According to Stillinger-Weber (force field), the (11-20) facet of Zn2SSe [R3m] (slab thickness = 7.8 Å) has a surface energy of 1.04 J/m2.
According to DFT-PBEsol, Zn5SSe3Te [Imm2] has a unit-cell parameter a of 4.014 Å, a b-axis lattice constant of 4.015 Å, a unit-cell parameter c of 28.19 Å, a mass per unit volume of 5.289 g cm⁻³, a ⟨dNN⟩ of 2.432 Å and a minimum interatomic distance of 2.361 Å.
At the r²SCAN+rVV10 level, the (010) facet of VNbO5 [Cm] (slab thickness = 7.4 Å) shows a surface energy of 0.64 J/m2.
At the DFT-PBE level, the (001) surface of orthorhombic TiNiSi [Pnma] (7.0 Å film) shows an E_vac − EF of 3.92 eV.
At the PET-OMAD-S (machine-learned potential) level, In3AlSb4 [P-43m] shows a cell volume per atom of 33.1 Å³/atom.
According to DFT-PBEsol, HgCd2SSe2 [Imm2] (remark: without LO-TO splitting) has a highest-frequency Γ mode without LO–TO splitting of 253 1/cm.
According to DFT-PBE, the neutral titanium self-interstitial in MoTiC [P3m1] (27 atoms per supercell, pure elements as reference) (remark: doubtful: it includes the strain energy of another functional's geometry) has a formation energy E_f of 6.23 eV.
At the PBE0@PBE level, the (010) surface of LiInSe2 [Pna21] (4.3 Å film) shows an ionisation energy of 7.24 eV.
According to DFT-PBEsol, the (10-10) surface of CoNi2Si6 [P-3m1] (9.8 Å film) (remark: doubtful) has an electronic density of states near the Fermi level (within about 0.2 eV) of 0.294 states/eV per atom.
According to DFT-PBE, Al3CuPt [P-3m1] has an electronic density of states near the Fermi level (within about 0.4 eV) of 0.192 states/eV per atom.
At the DFT-r2SCAN level, the (11-20) surface of InAl2Sb3 [P3m1] (6.7 Å film) shows a ⟨dNN⟩ of 2.693 Å, a vertical distance between the film's topmost and bottommost nuclei of 5.241 Å and a minimum interatomic distance of 2.651 Å.
According to r²SCAN+D4, the (111) facet of L12 Ag3Mg (slab thickness = 4.7 Å) (remark: doubtful) has an E_vac − EF of 4.07 eV.
According to DFT-PBE, indium at the silicon position in SiGe11 [P3m1] (1 of 4 replaced) (remark: doubtful) has a ΔE_sub of 0.56 eV.
According to TPSS, the (110) surface of NaI [Fm-3m] (11.3 Å film) has a CBM depth below vacuum of 2.12 eV. Experimentally, NaI (Fm-3m) has an electron affinity of 1.5 eV.
According to DFT-r2SCAN, chlorine at the sulfur position (site 1 of 3) in ZnCd4S3Se2 [Cm] (1 of 9 replaced) has a ΔE_sub of 0.79 eV.
At the PET-OMat-S (machine-learned potential) level, NiPt2Fe [Pmmm] shows a formation energy of -0.20 eV atom⁻¹.